Al2PAs in R3m, rhombohedral, -1.2% biaxial strain in the (0001) plane by GFN1-xTB (tight binding) -> elastic strain energy 2.927 meV atom⁻¹, mean in-plane stress σ∥ (positive = tensile) -1.856 GPa
Y2GeSiO7 in Cm, monoclinic, +2% biaxial strain in the (001) plane by MACE-MPA-0 (machine-learned potential) -> elastic strain energy 5.836 meV atom⁻¹, mean in-plane stress σ∥ (positive = tensile) 3.370 GPa
AuCuSn2 in C2/m, monoclinic, -1% uniaxial strain along [001] by DFT-PBE (remark: doubtful) -> elastic strain energy 0.901 meV atom⁻¹
Zr2CSn MAX phase in P63/mmc, +1.5% biaxial strain in the (0001) plane by SevenNet-0 (machine-learned potential) -> elastic strain energy 3.617 meV atom⁻¹, mean in-plane stress σ∥ (positive = tensile) 2.062 GPa